According to r2SCAN+U, Cr<sub>8</sub>ZrTi<sub>7</sub>F<sub>48</sub> (I4/mmm, #139) has a heat of formation of -3.31 eV per atom. At the PBEsol level, Zn<sub>26</sub>GaS<sub>27</sub> (F-43m, #216) shows a heat of formation of -0.79 eV per atom.